First-principles data

## Ca2Ni2Ge, film, in (100) orientation,, slab thickness of about 9 Å, indexed in the ordered cell, Ca atoms nearest the surface replaced with Ba
vdW-DF-cx results
theoretical electronic band gap: 0.00 eV

## ordered SrTe2.5Se0.5 in Cmm2, No. 35
r²SCAN+rVV10 results
hole eff. mass (directional harmonic avg.): 0.892 mₑ
median energy of optical transitions: 3.017 eV
ΔE_mix vs. P-421m SrTe3 and P-421m SrSe3: 33.81 meV per atom

## As4SeS3Br4 in Cm, No. 8
PET-OMat-S+D3(BJ) (machine-learned potential) results
remark: doubtful: it relaxed to a cell whose proportions differ from the given one's by over 8%
cell volume per atom: 25.5 Å³ per atom

## WPtAl in I-4m2, No. 119, neutral V_Al (next to 4 Al, 4 Pt and 4 W), 24-atom supercell
DFT-r2SCAN results
mean outward displacement of first-shell atoms from the defect site: -0.035 angstrom
largest displacement of a host atom: 0.173 angstrom

## BiRhBr6 in C2, sheet, 1 layer
HSE06+D3 results
cleavage energy Ecl: 0.14 J/m2

## Zr4NiGa in I422
HSEsol results
density of electronic states g(E) within roughly 0.4 eV on either side of the Fermi level: 0.842 states/eV per atom

## Rh5Ge3(100) surface in Pbam, No. 55, thickness t = 8.1 Å
DFT-PBEsol results
vacuum work function: 4.60 eV

## Rb2ZnP2Se6 in P-1, Sb substituting for Se (site 5 of 6), 1 in 24
DFT-PBEsol results
length of lattice vector a: 7.376 angstrom
b: 7.923 angstrom
c-axis length: 12.45 angstrom
average of the 2 shortest interatomic distances from the doping site: 2.597 angstrom
ΔV/V (per-atom volumes): 0.830 %